Simulation summary

When ZnCuAgSiTe4 [Pc] is calculated with HSE06, the total magnetic moment per atom is 0.00 μB/atom.

We ran PBE0 on Al24Ge5TcO48 [P2/m] (remark: the magnetic order is undecided) and found that its total magnetic moment per atom is 0.04 μB/atom.

We ran r2SCAN on InPt4Nd [F-43m] (remark: 4f moments left out) and found that its total magnetic moment per atom is 0.00 μB/atom.

We ran r2SCAN on Rb2BaAu4 [R-3m] and found that its total magnetic moment per atom is 0.00 μB/atom.